formula	case	method	remark	result
aqueous-phase hydrolysis of the Si-Ge linkage by H₃O⁺ in the Si(GeH₃)₂(OH)-GeH₃ cluster representing SiGe	3 further explicit waters, etchant at 1 mol/L, direct path with no adduct	ωB97M-V/SMD//B3LYP-D4	this method missed its lab check; probably too high, as the hydronium must stay beside the bond; ωB97M-V's barriers for Ge and SiGe are far above those from measured etch rates	maximum Gibbs energy rise from the reactants or any minimum to a later transition state at 25 °C 138.9 kJ/mol; log10 of the Eyring rate constant per bond (s⁻¹) at 25 °C and 1 M etchant -11.5; log_10 of the second-order transition-state theory rate constant per bond in M⁻¹ s⁻¹ (25 °C, dilute limit) -11.5
OH⁻ attack on the Si-Si bond of Si(NH₂)₃-SiH₃ in water (cluster model of silicon-rich silicon nitride)	3 further explicit waters, etchant at 1 mol/L, associative path	ωB97M-V/SMD//B3LYP-D4	this method missed its lab check	maximum Gibbs energy rise from the reactants or any minimum to a later transition state at 25 °C 57.8 kJ/mol; log10 of the Eyring rate constant per bond (s⁻¹) at 25 °C and 1 M etchant 2.7; log_10 of the second-order transition-state theory rate constant per bond in M⁻¹ s⁻¹ (25 °C, dilute limit) 2.7
cleavage of the SiH-Si back bond (the Si-Si bond) by aqueous HF₂⁻ and NH₄⁺ at a corner of a ten-atom Si cluster capped with H, representing a Si(111) face	3 further explicit waters, etchant at 1 mol/L, its parts already together, associative path	ωB97M-V/C-PCM//B3LYP-D4	this method missed its lab check; rough, as its top isn't a saddle	maximum Gibbs energy rise from the reactants or any minimum to a later transition state at 25 °C 126.8 kJ/mol; log10 of the per-bond transition state theory rate in s⁻¹ at 25 °C with 1 M preformed etchant complex -9.4
HF₂⁻-mediated Ge–O bond scission in the GeO₂ model cluster Ge(OH)₃-OGe(OH)₃ in water	4 further explicit waters, etchant at 1 mol/L, associative path	PBE0-D3(BJ)/SMD//B3LYP-D4	this method missed its lab check	maximum Gibbs energy rise from the reactants or any minimum to a later transition state at 25 °C 23.7 kJ/mol; log10 of the Eyring rate constant per bond (s⁻¹) at 25 °C and 1 M etchant 8.6